First-principles data

crystal; symmetry; case; theory; remark; result
NH2/NH-terminated β-Si3N4(0001) with 6.0 NH2 nm⁻² and 6.0 NH nm⁻²; -; "surface N atom (bonded to H and Si, and to Hf of the adsorbate; donating an H bond to N; level with the adsorbate-free surface's top heavy atom) beside the adsorbed product of the step N-Hf(C5H5)(NMe2)2* + NH3 → N-Hf(C5H5)(NH2)(NMe2)* + HNMe2 (earlier: HfCp(NMe2)3 binds at N-H and loses NMe2 as HNMe2), at a coverage of 0.67/nm²"; r2SCAN on r2SCAN+rVV10 geometries; the product may have lower forms; "Q_Bader of N (ground state) -1.82 e; Bader charge of N with the core hole (hole charge included) -1.49 e"
dipalladium silicide; P-62m; nitrogen trapped by the silicon vacancy, the lowest of the inequivalent Si sites, N next to 1 Si and 3 Pd, host Si displaced off the lattice sites; DFT-r2SCAN; -; "q_Bader(N) -1.29 e; volume of the N atom's Bader basin 11.0 Å^3"
bare TiN(100); -; "N atom (in C6H18N3Sn; bonded to 2 C and Sn) of reacted Sn(NMe2)4 (split into C6H18N3Sn (on Ti) and C2H6N (on Ti)), coverage 0.86 per nm²"; r2SCAN on r2SCAN+rVV10 geometries; other products may be lower; Q_Bader of N (ground state) -1.30 e
α-cristobalite SiO2(101) surface with 4.9 single silanol groups per nm²; -; "N atom (in C6H20InN3; bonded to H, 2 C and In; donating an H bond to O; one of 2 alike) of reacted In(NMe2)3 (turned into C6H20InN3 (with H2 from the slab, on O)), at a coverage of 0.61/nm²"; r2SCAN on r2SCAN+rVV10 geometries; other products may be lower; "Q_Bader of N (ground state) -1.18 e; Bader charge of N with the core hole (hole charge included) -1.21 e; increase in the adsorbate's Bader electron population with the core hole (an overestimate of the charge transfer) 0.13; spread of initial-state N 1s binding-energy shifts over like sites (maximum minus minimum) 0.09 eV"